| Crystal | Symmetry | Case | Functional | Remark | Result |
|---|---|---|---|---|---|
| Zn<sub>2</sub>Hg<sub>2</sub>MgTe<sub>5</sub> | #160 | - | HISS | - | average electron effective mass 0.09 m_e |
| Ga<sub>5</sub>Ge(010) | #65 | 6.0 Å film | r²SCAN | - | surface energy γ 0.59 J/m² |
| ZnCu<sub>4</sub>Ni<sub>4</sub>(001) | #139 | 7.1 Å film | LDA | - | average DOS within approximately ±0.2 eV of the Fermi level 1.104 states/eV per atom |
| In<sub>8</sub>P<sub>7</sub>As | #47 | neutral P vacancy (site 3 of 4), 32-atom cell, from the pure elements | r2SCAN+SOC | doubtful: it includes the strain energy of another functional's geometry | energy of formation 0.02 eV |
| NiCo<sub>3</sub>Ti<sub>2</sub>SiGe<sub>3</sub> | #1 | - | PET-OMat-S (machine-learned potential) | - | Hill shear modulus 52.12 GPa; VRH Young's modulus 140.4 GPa; maximum phonon frequency at Γ (simulation cell) 453.2 cm⁻¹; ΔH<sub>mix</sub> relative to Ti<sub>2</sub>Co<sub>3</sub>NiSi<sub>4</sub> (C222) and Ti<sub>2</sub>Co<sub>3</sub>NiGe<sub>4</sub> (C222) 0.873 meV per atom; ν (Hill average) 0.347; isotropic aggregate V<sub>P</sub> 5.651 km/s |
| LaMg<sub>5</sub>Sr<sub>4</sub>(101) | #123 | 12.0 Å film | r²SCAN | - | work function 2.90 eV |
| Pt<sub>2</sub>Ru | #139 | - | GGA-PBEsol | - | average DOS within approximately ±0.4 eV of the Fermi level 1.328 states/eV per atom |
| In<sub>3</sub>SbSe<sub>2</sub> | #139 | neutral interstitial Se, 30-atom cell, from the pure elements | LDA | doubtful: it includes the strain energy of another functional's geometry | energy of formation 1.12 eV |
| Zn<sub>4</sub>NiSc | #51 | La replacing Sc, 1 in 4 | r²SCAN | - | cell parameter a 7.233 angstrom; b lattice parameter 3.981 angstrom; c lattice constant 6.505 angstrom; ⟨d<sub>NN</sub>⟩ at the dopant site 2.561 angstrom; change in average atomic volume 4.077 % |
| Al5NAs4 | Cm | - | HSE06 | - | formation energy -0.63 eV atom⁻¹ |
| CdSbO<sub>2</sub>Cl(010) | #11 | 10.0 Å film | HSE06 | - | electron affinity 3.20 eV |
| Co<sub>3</sub>IrNb<sub>2</sub>(10-10) | #194 | 8.2 Å film | r2SCAN+rVV10 | - | work function 4.33 eV |